According to PBEsol, a neutral native Ge interstitial (Ge_i) in Ge2 Mn2 Y1 in I4/mmm (25-atom cell, chemical potentials of the pure elements) has a formation energy of 3.32 eV.
At the HSE06 level, a neutral vacancy on the vanadium sublattice (v_V) in Si4 Ti1 V1 in C2/m (36-atom cell, chemical potentials of the pure elements) (remark: doubtful: it includes the strain energy of another functional's geometry) shows a formation energy of 1.73 eV.